According to TASK, an O vacancy with added F near the interface of monoclinic HfO2(001) on amorphous SiO2 (0.6 Å into the amorphous SiO2 from interface 1) (remark: one site in one model; includes a wider rearrangement of the stack; its depth differs with its charge; the same calculation in HSE06 missed its lab check) has an ε(+1/-1) − E_VBM (monoclinic HfO2) of 4.41 eV.